| Crystal | Symmetry | Case | measured | Functional | Computed band gap [eV] |
|---|---|---|---|---|---|
| PbAs₂CSe₅ | #156 | - | - | r²SCAN+rVV10 | 0.22 |
| 6H-SiC | P63mc | -0.5% uniaxial strain along [11-20] | unstrained SiC (6H, P63mc): band gap = 3.0 eV (300 K, indirect) | HSE06@PBE | 2.88 |